We ran ωB97X-D3(BJ) on the transition state of the gas-phase reaction Al(CH3CH(CH3)O)(CH3)2 + Si(NH2)4 → Al(CH3)2(NH2) + Si(NH2)3(OCH(CH3)2) (singlet path, step 1 of 2; second reactant: a molecular model of an amino group; surface modeled: silicon nitride) and found that its unsigned imaginary frequency ν$_{i}$ is 132 1/cm and its overall charge on the first reactant's atoms by Hirshfeld (stockholder) partitioning is -0.02 e.
When the V$_{N}$–H$_{i}$ complex in hexagonal gallium nitride (μ$_{tot}$(q = +2) = 0 μB, μ$_{tot}$(q = +1) = 1 μB) is calculated with HISS (remark: one charge is never the lowest (negative U)), the mass-weighted displacement ΔQ between charge states +2 and +1 is 3.07 amu^½ Å and the ΔR$_{max}$ between charge states +2 and +1 is 0.82 Å.
We ran optB88-vdW//r2SCAN+rVV10 on the reaction O-H* + MoCl5 → O-MoCl4* + HCl at a full inhibitor layer of acetic acid (bound by AcOH + OH* → C2H3O2* + H2O; 4.1 per nm²), less one molecule per cell, on non-crystalline TiO$_{2}$ with 4.1 surface OH groups per square nanometer (in-plane cell area 1.46 nm²) (remark: not checked against measurements; from a constrained structure, not a true saddle; one patch of a glass that a learned potential made) and found that its ΔE‡ relative to the separated reactants is -1.12 eV, its barrier height measured from the adsorbed state is 0.13 eV and its change in transition-state energy on inhibition, inhibited minus uninhibited, most favourable site on each surface is -0.22 eV.
When a vacancy on the bcc Mo(110) surface (bigger slab supercell, 126 atomic sites, without reconstruction) is calculated with DFT (PBEsol) (remark: the same calculation in r2SCAN missed its lab check on pure metals' adatoms), the hopping barrier along [001] is 1.21 eV and the E$_{m}$ (⊥ [001]) is 1.21 eV.
We ran r2SCAN-D4/SMD//B3LYP-D4 on the aqueous reaction in which the HO$_{2}$⁻ anion oxidizes the silicon–tin bond of the SiGeSn model cluster SiH$_{3}$-SnH$_{3}$ (extra explicit H2O: 3, etchant: 1 mol/L, reaction type: multistep oxidation) (remark: this method missed its lab check; the change with temperature is unreliable) and found that its log10 of the pseudo-first-order Eyring rate constant per bond in s⁻¹ at 80 °C and 1 mol/L etchant is 7.0.
When perovskite SrTiO3 with 1 Ca for Sr in 8 formula units (stress-free) is calculated with DFT-LDA (remark: not checked against measurements), the E$_{form}$ from 0.875 perovskite-type SrTiO$_{3}$ and 0.125 perovskite-type CaTiO$_{3}$ is 32.2 meV per formula unit.
When gaseous GeF(NH2)3⁺ (doublet, cation of: triaminofluorogermane) is calculated with ωB97X-D3(BJ), the net Hirshfeld charge on the Ge atom is 0.70 e, the net Hirshfeld charge on the F atom is -0.19 e, the Hirshfeld charge of the most electron-rich amido ligand is 0.04 e, the most positive Hirshfeld fragment charge of an amido ligand is 0.23 e, the net Hirshfeld spin population at the Ge site is 0.01 and the net Hirshfeld spin population at the F site is 0.00.
We ran optB88-vdW//rev-vdW-DF2 on chd adsorbed on Al-terminated γ-TiAl(110) (chd: 1,3-cyclohexadiene) (remark: the same calculation in rev-vdW-DF2 missed its lab check on binding energies) and found that its free energy of adsorption with harmonic vibrational contributions at 200 °C and 10 Pa is 0.49 eV, its free energy of adsorption with harmonic vibrational contributions at 300 °C and 10 Pa is 0.73 eV and its free energy of adsorption with harmonic vibrational contributions at 400 °C and 10 Pa is 0.96 eV.
We ran ωB97M-V/SMD//B3LYP-D4 on the aqueous cleavage of the Si-Cl bond of Si(OSiH3)2(OH)-Cl (a cluster model of SiO2 with leftover Cl) by F⁻ (microsolvated by 3 extra waters, 1 mol/L etchant, associative route) (remark: this method missed its lab check) and found that its ΔG of the reactant complex vs. separated reactants (25 °C) is 20.0 kJ/mol, its relative Gibbs energy of TS1 (Si-F formation, 25 °C, separated reactants taken as zero) is 23.0 kJ/mol, its relative Gibbs energy of the intermediate adduct (25 °C, separated reactants taken as zero) is -14.0 kJ/mol, its Gibbs free energy change ΔG on going from the separated reactants to the second TS (Si–Cl scission) at 25 °C is -7.7 kJ/mol and its G(product complex) − G(separated reactants) at 25 °C is -53.3 kJ/mol.
When B2 TiRu (after r2SCAN structural relaxation) is calculated with r2SCAN + Boltzmann transport with a constant relaxation time (remark: this method missed its lab check on Hall coefficients for a constant mean free path), the weak-field ordinary Hall coefficient at 295 K is 4.76 ×10⁻¹⁰ m³/C.
When an In atom (bonded to 6 O; 3.40 Å from the defect) at an O vacancy holding two H (charge 0; as two H on metals; the missing O was bonded to 1 In, 1 Ga and 2 Zn; nearest metals In at 1.9 Å, Ga at 2.0 Å, Zn at 2.1 Å, Zn at 2.2 Å and Zn at 3.6 Å) in a-In–Ga–Zn–O with cation ratio In:Ga:Zn = 2:1:1 is calculated with LAK on r2SCAN geometries (remark: such values missed their lab check, which had only other elements; a learned potential made the glass), the quadrupole coupling constant C_Q of ¹¹⁵In is -312 MHz.
We ran r2SCAN meta-GGA on the 8 Ga atoms in a-In–Ga–Zn–O with cation ratio In:Ga:Zn = 5:1:3 (defect-free, melt-quenched sample 3) (remark: not checked against measurements; a learned potential made the glass) and found that its mean initial-state Ga 1s BE shift of the 4 atoms with 4 O nearest neighbors (vs. the overall Ga mean) is -0.14 eV and its mean initial-state Ga 1s BE shift of the 4 atoms with 5 O nearest neighbors (vs. the overall Ga mean) is 0.14 eV.
We ran B3LYP-D4/C-PCM on the aqueous oxidation of the Si-H bond of Si(SiH3)2F-H (a cluster model of silicon) by peracetic acid (3 further explicit waters, etchant at 1 mol/L, multistep oxidation) (remark: this method missed its lab check) and found that its ΔG at 25 °C from the lower to the upper of the two points defining the ωB97M-V barrier is 76.7 kJ/mol.
When gaseous HfF(NMe2)2 (name: bis(dimethylamido)fluorohafnium) is calculated with ωB97M-V without VV10//ωB97X-D3(BJ), the dipole moment is 2.33 D.
When gaseous HfH2F2⁺ (doublet, rearranged, cation of: difluorodihydridohafnium) is calculated with ωB97X-D3(BJ), the net Hirshfeld charge on the Hf atom is 1.17 e, the Hirshfeld charge on each H atom is 0.11 e, the Hirshfeld charge on each F atom is -0.19 e, the net Hirshfeld spin population at the Hf site is 0.96, the Hirshfeld spin on each H is 0.01 and the Hirshfeld spin on each F is 0.01.
We ran PBE0-D3(BJ) on the gas-phase reaction MoH(NMe2)3 → Mo(NMe2)2 + HNMe2 (remark: a ground state's spin is unsure) and found that its transition-state imaginary wavenumber (magnitude) is 1106 1/cm, its R$_{TS}$(Mo-H) for bond breaking is 1.818 Å, its R$_{TS}$(Mo-N) for bond breaking is 2.076 Å and its d(N-H) of the forming bond in the transition state is 1.291 Å.
We ran PBEsol ΔSCF on r2SCAN+rVV10 geometries on an O atom (in C2H3O; bonded to C, and to Si of the surface) of reacted acetic acid (split into C2H3O (on Co and Si) and OH (on Si)) on bare CoSi2(111), ending in a Si-Co-Si trilayer (coverage 0.91 per nm²) (remark: not checked against measurements; other products may be lower) and found that its ΔBE(O 1s) vs. O bonded to C in AcOH(g) (adsorbate-free surface work function Φ added) is -1.22 eV.
When the reaction Mo(MeCp)(CO)2(NO) → Mo(CO)2(NO)* + MeCp* (opening one of the surface's Si-Si bonds; Mo(MeCp)(CO)2(NO) = dicarbonyl(methylcyclopentadienyl)(nitrosyl)molybdenum) on Si(100) (2×1) reconstructed surface with every dimer atom capped by one H (in-plane cell area 1.18 nm²) is calculated with optB88-vdW//r2SCAN+rVV10 (remark: not checked against measurements), the reaction energy to the adsorbed products, relative to the separated reactants is 1.50 eV.
When an isolated F⁰–Zn⁰ atom pair (lowest-lying state found, rV(r)/(Z_1Z_2) in atomic units) is calculated with scalar-relativistic r2SCAN (remark: not checked against measurements), the screening function Φ(R = 0.45 Å) is 0.0832, the screening function Φ(R = 0.5 Å) is 0.0666, the screening function Φ(R = 0.6 Å) is 0.0443, the screening function Φ(R = 0.7 Å) is 0.0305, the screening function Φ(R = 0.8 Å) is 0.0212 and the screening function Φ(R = 0.9 Å) is 0.0142.
When dissociative electron capture by gaseous FeF(CO)$_{2}$ to give Fe(CO)$_{2}$⁻ and atomic fluorine is calculated with ωB97M-V//ωB97X-D3(BJ) (remark: not checked against measurements; a ground state's spin is unsure; spin-contaminated), the E$_{th}$ (thermochemical, 0 K) is 4.23 eV.
We ran rev-vdW-DF2 on the sublimation Ga2(tBu)4(C2H4N)2(s) → Ga2(tBu)4(C2H4N)2(g) (C2H4N has SMILES [CH-]=NC) (molecular solid, P21/c, 2 f.u. per primitive cell) (remark: this method missed its lab check on differences between like compounds; this functional's sublimation energies depend on the pseudopotentials) and found that its static energy of sublimation ΔE$_{sub}$, phonons and molecular vibrations excluded is 132.9 kJ/mol, its subl. enthalpy (298 K, ΔE$_{static}$ − 2RT approximation) is 128.0 kJ/mol, its static sublimation energy without molecular relaxation is 134.8 kJ/mol and its ΔE$_{intra}$ (crystal conformation → relaxed gas-phase conformation) is -1.9 kJ/mol.
We ran rev-vdW-DF2 on the loss of one H atom from adsorbed CH$_{3}$C(O)NCH$_{2}$ to the Cu(111) surface, leaving CH$_{3}$C(O)NCH* and H* and found that its r(C···H) of the scissile bond in the transition structure is 1.76 Å, its magnitude of the imaginary frequency at the transition state in the rigid-slab approximation is 942 1/cm, its transition-state net Bader charge of the adsorbate is -0.76 e and its ΔZPE‡ (forward) is -0.18 eV.
When cleavage of iodine from surface-bound SiI$_{3}$N(CH$_{3}$)$_{2}$, with SiI$_{2}$N(CH$_{3}$)$_{2}$ and I both staying adsorbed, on tetragonal WSi$_{2}$(112) terminated by silicon is calculated with rev-vdW-DF2 (remark: this method missed its lab check), the reaction barrier measured from the adsorbed reactant is 0.17 eV and the apparent activation energy relative to the gas-phase reactant is -1.04 eV.
When Al in place of one Rh atom 4.3 Å below the Rh(111) surface is calculated with rev-vdW-DF2, the height of Al relative to the top atomic plane of the clean surface is -4.35 Å, the off-centre displacement of the aluminum atom is 0.01 Å, the nearest Al–Rh separation is 2.67 Å, the Bader effective charge of Al is 1.96 e and the maximum host-atom displacement is 0.03 Å.